Computed values

LaZrGe in P4/nmm, neutral Ge monovacancy (V_{Ge}), supercell size: 24 atoms, reference: pure elements
functional: MACE-MPA-0 (machine-learned potential)
ΔEf: 3.09 eV

ScHfGa6 in P4/mmm, neutral Sc-on-Ga antisite (Sc_{Ga}) (next to 8 Ga and 4 Hf), supercell size: 32 atoms, reference: pure elements
functional: DFT-LDA
remark: doubtful: it includes the strain energy of another functional's geometry
ΔEf: -0.38 eV

B4P2AsSb in P-4m2, neutral P vacancy, 32-atom cell, from the pure elements
functional: vdW-DF2
remark: doubtful: the cell, or its vacuum, may be too small for this result
ΔEf: 4.37 eV

Pd13Tl9 in P-3m1, neutral Pd monovacancy (V_{Pd}) (site 3 of 4), 44-site supercell, μ_Tl at the Tl-rich limit
functional: DFT (PBEsol)
ΔEf: 0.63 eV

InGa5P4As2 in Cm, neutral As-on-P antisite (As_{P}) (site 3 of 4), supercell size: 36 atoms, reference: pure elements
functional: HSE06 hybrid DFT
remark: doubtful: it includes the strain energy of another functional's geometry
ΔEf: 0.10 eV

La3YNi8 in Cm, neutral Ni vacancy (site 1 of 4), 36-atom cell, from the pure elements
functional: r2SCAN+rVV10
ΔEf: 1.79 eV

In2Ga3As4Sb in I-4m2, neutral Li interstitial, 30-atom cell, from the pure elements
functional: r2SCAN meta-GGA
ΔEf: 0.12 eV

Ti2MoSi2 in P4/mbm, neutral Mo monovacancy (V_{Mo}), supercell size: 40 atoms, reference: pure elements
functional: r2SCAN meta-GGA
ΔEf: 2.94 eV

NbMo4Pt2Cu in P-4m2, neutral Mo-on-Nb antisite (Mo_{Nb}), supercell size: 32 atoms, reference: pure elements
functional: HSE06 hybrid DFT
remark: doubtful: it includes the strain energy of another functional's geometry
ΔEf: 1.03 eV

Ba2CaSnTe4 in P2/m, neutral Ca monovacancy (V_{Ca}), supercell size: 32 atoms, reference: pure elements
functional: HSE06 hybrid DFT
remark: doubtful: it includes the strain energy of another functional's geometry
ΔEf: 5.92 eV

In6N5As in Cm, neutral In monovacancy (V_{In}) (site 3 of 4), supercell size: 36 atoms, reference: pure elements
functional: HSE06 hybrid DFT
remark: doubtful: it includes the strain energy of another functional's geometry
ΔEf: 2.25 eV

Y2GeCl2 in R-3m, neutral Cl monovacancy (V_{Cl}), supercell size: 35 atoms, reference: pure elements
functional: r2SCAN+D3(BJ)
ΔEf: 4.73 eV

Ag7Cu in I4/mmm, neutral O interstitial defect (O_{i}), 32-site supercell, μ_Ag at the Ag-rich limit
functional: BEEF-vdW
remark: doubtful: it includes the strain energy of another functional's geometry
ΔEf: 0.50 eV

La2RhPdGe4 in Pm, neutral Ge monovacancy (V_{Ge}) (site 2 of 4), supercell size: 32 atoms, reference: pure elements
functional: PET-OMAD-S (machine-learned potential)
ΔEf: 1.42 eV

La2Cu3Ga in Fmmm, neutral La-on-Cu antisite (La_{Cu}) (site 1 of 2), supercell size: 36 atoms, reference: pure elements
functional: HSE06 hybrid DFT
remark: doubtful: it includes the strain energy of another functional's geometry
ΔEf: 0.80 eV

Y8SbTe4Se3 in R-3m, neutral Se monovacancy (V_{Se}), supercell size: 32 atoms, reference: pure elements
functional: SOGGA11
remark: doubtful: it includes the strain energy of another functional's geometry
ΔEf: 4.44 eV

Pd7Te in Fm-3m, neutral Te monovacancy (V_{Te}), 32-site supercell, μ_Te at the Te-rich limit
functional: SG4
ΔEf: 2.58 eV

Mg2AgF5 in Cmcm, neutral F monovacancy (V_{F}) (site 3 of 3), supercell size: 48 atoms, reference: pure elements
functional: SevenNet-l3i5 (machine-learned potential)
ΔEf: 4.02 eV

Ta2W2S7Te in P3m1, neutral S vacancy (site 5 of 7), 36-atom cell, from the pure elements
functional: HSE06+D3(BJ)
remark: doubtful: it includes the strain energy of another functional's geometry
ΔEf: 3.32 eV

SrCO3 in Imm2, neutral O vacancy (3-fold site), 30-atom cell, from the pure elements
functional: DFT (PBEsol)
ΔEf: 4.75 eV

ordered SnSSe0.75Te0.25 in Pm, neutral S monovacancy (V_{S}) (site 4 of 4), supercell size: 24 atoms, reference: pure elements
functional: r2SCAN meta-GGA
remark: doubtful: it includes the strain energy of another functional's geometry
ΔEf: 1.69 eV

MgZr3Pd12 in P4/mmm, neutral Pd monovacancy (V_{Pd}) (site 2 of 5), supercell size: 32 atoms, reference: pure elements
functional: r2SCAN meta-GGA
ΔEf: 2.25 eV

KNaMg2Bi2 in P4mm, neutral K vacancy, 24-atom cell, from the pure elements
functional: PET-OMat-S (machine-learned potential)
ΔEf: 1.44 eV

Nb2Rh9Zn in P4/mmm, neutral Zn-on-Nb antisite (Zn_{Nb}), supercell size: 48 atoms, reference: pure elements
functional: r2SCAN meta-GGA
ΔEf: 1.85 eV